Computed values

formula; system; functional; remark; result
a free-standing (011) film of 8 cation layers cut from polar orthorhombic (Pca21) ZrO2; polar axis c, with 2 × (O replaced by 2 F) on each face per 38 Å² cell; r²SCAN+rVV10; "not checked against measurements; includes the effect of the field from its faces' net charge; the bare film is only metastable; it may have no barrier to the lower form; only metastable"; total-energy change per oxygen atom of the bare film replaced by 2 F, with uptake of HF and release of H2O (exothermic if negative) -2.490 eV
unsupported 6-cation-layer (100) slab cleaved from ferroelectric o-Hf0.5Zr0.5O2 (Pca21); polar axis c, Hf and Zr in alternate planes, with 2 HF taken up on each face per 26 Å² cell; PBEsol on r²SCAN+rVV10 geometries; "not checked against measurements; the bare film is only metastable"; average adsorption energy E_ads per HF molecule, referenced to the clean slab (negative if favourable) -1.879 eV